{"compound": "electron-impact fragmentation of TeO2Cl2 gas into the cation TeOCl2⁺ and the atomic anion O⁻", "method": "ωB97M-V//ωB97X-D3(BJ)", "remark": "not checked against measurements; unsure, as CCSD(T) disagrees", "thermochemical threshold at 0 K [eV]": 10.63}
{"compound": "H⁺ fragment ion production via e⁻ + HCN → CN + H⁺ + 2e⁻ in the gas phase", "system": "parent molecule: hydrogen cyanide", "method": "ωB97M-V//ωB97X-D3(BJ)", "thermochemical threshold at 0 K [eV]": 19.09}
{"compound": "gas-phase ion-pair formation e⁻ + Mg(NEt2)(OH) → Mg(NEt2)⁺ (rearranged) + OH⁻ + e⁻", "method": "r²SCAN-D4//ωB97X-D3(BJ)", "remark": "not checked against measurements", "thermochemical threshold at 0 K [eV]": 9.53}
{"compound": "gas-phase dissociative electron attachment e⁻ + Mo(CO)2(CNMe) → Mo(CO)(CNMe)⁻ + CO", "system": "CNMe: methyl isocyanide", "method": "CCSD(T)//ωB97X-D3(BJ)", "remark": "not checked against measurements; some of this molecule's thresholds have a large triples correction", "thermochemical threshold at 0 K [eV]": 1.19}
{"compound": "the gas-phase ion-pair formation e⁻ + Al(NH2) → Al⁺ + NH2⁻ + e⁻", "method": "PBE0-D3(BJ)//ωB97X-D3(BJ)", "remark": "not checked against measurements", "thermochemical threshold at 0 K [eV]": 9.75}
{"compound": "dissociative electron ionisation of isolated MnI(CO)3 (products: MnI(CO)2, CO⁺, 2 e⁻)", "method": "r²SCAN-D4//ωB97X-D3(BJ)", "remark": "not checked against measurements; a ground state's spin is unsure", "thermochemical threshold at 0 K [eV]": 15.47}
{"compound": "Cl⁺ fragment ion production via e⁻ + SiFCl → SiF + Cl⁺ + 2e⁻ in the gas phase", "method": "ωB97M-V//ωB97X-D3(BJ)", "remark": "not checked against measurements", "thermochemical threshold at 0 K [eV]": 17.73}
{"compound": "IrCl2⁺ + O + 2e⁻ channel in electron ionization of gaseous IrOCl2", "method": "B2GP-PLYP-D3(BJ)//ωB97X-D3(BJ)", "remark": "not checked against measurements", "thermochemical threshold at 0 K [eV]": 14.47}